Computed values

gaseous Se(tBu)Cl, name: (tert-butyl)chloroselenium | binary-encounter-Bethe (BEB) theory on Hartree-Fock orbitals with an ωB97M-V threshold (remark: not checked against measurements) | total electron-impact ionization cross section at 10 eV: 0.388 Å² | total electron-impact ionization cross section at 12 eV: 1.01 Å² | total electron-impact ionization cross section at 15 eV: 2.63 Å² | total electron-impact ionization cross section at 20 eV: 6.58 Å² | total electron-impact ionization cross section at 30 eV: 12.2 Å² | total electron-impact ionization cross section at 50 eV: 16.8 Å²
SiH4 adsorbed on the (111) face of rhodium with an existing adlayer of 1.3 acac/nm², 1.57 nm² cell, acac: acetylacetonate | RPBE//rev-vdW-DF2 (remark: the same calculation in rev-vdW-DF2 missed its lab check on clean surfaces; it may split as it lands) | adsorption energy (negative if bound): 0.15 eV
hydroxylated m-HfO2(-111) with 2.3 terminal and 2.3 bridging OH groups per nm², reaction O-H* + Ir(acac)3 → O-Ir(acac)2* + Hacac (first ligand exchange), 1.31 nm² cell | RPBE//r2SCAN+rVV10 (remark: not checked against measurements; a structure isn't fully relaxed; that state lies past the path's highest saddle) | adsorption energy before reaction (negative if bound): 1.00 eV
Ti2AlC in P63/mmc, neutral C vacancy (VC), removed C referred to the pure element | r2SCAN+rVV10 on rescaled r2SCAN geometries (remark: not checked against measurements) | formation energy: 3.40 eV